First-principles data

At the LDA level, orthorhombic CoNiInSb (#51) (under biaxial strain of -3% in the (100) plane) shows a density of states within about 0.2 eV of the Fermi energy of 0.620 states/eV per atom, a maximum site-projected spin moment of 0.000 μB, an E_strain of 12.61 meV/atom and a mean in-plane stress (negative in compression) of -4.859 GPa.

According to PBEsol, tetragonal Co5Ni4 (#139) has a density of states within about 0.2 eV of the Fermi energy of 1.021 states/eV per atom, a DOS spin polarization near E_F of -70.18 % and a maximum site-projected spin moment of 1.637 μB.

At the HSE06 level, tetragonal Rh4Zn3Sn (#139) shows a density of states within about 0.2 eV of the Fermi energy of 0.253 states/eV per atom.

At the r2SCAN level, Co2NiAgAl4 (Pmm2) (on the lattice of Co2NiCuAl4) shows a density of states within about 0.2 eV of the Fermi energy of 0.381 states/eV per atom, a G_H of 99.57 GPa, a polycrystalline Young's modulus (Hill) of 259.6 GPa, a Poisson's ratio ν_H in the Hill approximation of 0.304, a longitudinal wave speed c_L in a polycrystal of 7.144 km s⁻¹ and a transverse acoustic velocity v_T in polycrystalline form of 3.792 km s⁻¹.

At the PBEsol level, hexagonal ZrPo (#194) (remark: doubtful: the average over energy may be far from the value at the Fermi level itself, and can even change the other way) shows a density of states within about 0.2 eV of the Fermi energy of 0.484 states/eV per atom.

At the PBEsol level, Zr2InB (R-3m) shows a density of states within about 0.2 eV of the Fermi energy of 0.595 states/eV per atom and a mean magnitude of the group velocity on the Fermi surface of 4.083 10⁵ m/s.

According to PBEsol, tetragonal Sc2Cu2GeSiSb2 (#115) has a density of states within about 0.2 eV of the Fermi energy of 0.449 states/eV per atom, a G_H of 47.64 GPa, a polycrystalline Young's modulus (Hill) of 121.8 GPa, a second-order elastic constant C11 of 153.9 GPa, a second-order elastic constant C12 of 70.10 GPa and a second-order elastic constant C13 of 67.60 GPa.

At the PBEsol level, In3O (R-3c) shows a density of states within about 0.2 eV of the Fermi energy of 0.296 states/eV per atom.

At the SG4 level, tetragonal Pd2Ge (#129) (+2.4% biaxial (001) strain at constant perpendicular cell length) shows a density of states within about 0.2 eV of the Fermi energy of 0.198 states/eV per atom, an E_strain of 18.14 meV/atom and a mean in-plane stress (negative in compression) of 7.650 GPa.

According to PBEsol, tetragonal La5Ag4Cd (#123) (under biaxial strain of +1% in the (001) plane) has a density of states within about 0.2 eV of the Fermi energy of 1.125 states/eV per atom and a mean in-plane stress (negative in compression) of 0.326 GPa.

According to PBEsol+SOC, tetragonal Fe2AgGa3 (#123) (cell parameters taken from Fe2AgAl3) has a density of states within about 0.2 eV of the Fermi energy of 0.786 states/eV per atom, a maximum site-projected spin moment of 0.392 μB and a magnitude of the largest atomic orbital magnetic moment of 0.013 μB.

According to rVV10, Ti (P6/mmm) has a density of states within about 0.2 eV of the Fermi energy of 1.034 states/eV per atom and a mean magnitude of the group velocity on the Fermi surface of 2.154 10⁵ m/s.

According to r2SCAN, rhombohedral Zr2AuGa3 (#166) (+2.4% biaxial (11-20) strain at constant perpendicular cell length) has a density of states within about 0.2 eV of the Fermi energy of 0.517 states/eV per atom and a mean in-plane stress (negative in compression) of 6.801 GPa.

According to PBEsol, orthorhombic Hf3Fe (#63) has a density of states within about 0.2 eV of the Fermi energy of 1.066 states/eV per atom.

At the r2SCAN level, Y3C2 (R-3m) (at 5 GPa) shows a density of states within about 0.2 eV of the Fermi energy of 0.321 states/eV per atom.

At the AM05 level, hexagonal Ti2SnN (#194) (under biaxial strain of +2% in the (0001) plane) shows a density of states within about 0.2 eV of the Fermi energy of 0.701 states/eV per atom.

According to r2SCAN, A15 V3Pd (Pm-3n) (+1.12% shear strain between [001] and [110]) has a density of states within about 0.2 eV of the Fermi energy of 1.502 states/eV per atom, an E_strain of 0.362 meV/atom and a shear stress of 0.780 GPa.

According to HSEsol, hexagonal tungsten monocarbide has a density of states within about 0.2 eV of the Fermi energy of 0.092 states/eV per atom.

According to HSE06, tetragonal Nb7Mo (#123) (+1.5% biaxial (110) strain at constant perpendicular cell length) has a density of states within about 0.2 eV of the Fermi energy of 1.037 states/eV per atom and a mean in-plane stress (negative in compression) of 5.611 GPa.

At the PBEsol level, tetragonal Ru2NiAl2 (#107) ([001] axis strained uniaxially by -1.2%) shows a density of states within about 0.2 eV of the Fermi energy of 1.086 states/eV per atom, an E_strain of 0.939 meV/atom and a uniaxial normal stress (compression negative) of -2.035 GPa.

According to LDA, rhombohedral TiZr2Rh4Zn (#166) has a density of states within about 0.2 eV of the Fermi energy of 0.931 states/eV per atom.

According to PBEsol, monoclinic Zn4SSeTe2 (#12) has a density of states within about 0.2 eV of the Fermi energy of 0.271 states/eV per atom.

According to optB88-vdW, Ir2CuAl4 (R-3m) (+0.5% biaxial strain in the (0001) plane) has a density of states within about 0.2 eV of the Fermi energy of 0.254 states/eV per atom.

At the r2SCAN level, trigonal Hf2Ni3Si4 (#164) (cell parameters taken from Ti2Ni3Si4) shows a density of states within about 0.2 eV of the Fermi energy of 0.391 states/eV per atom.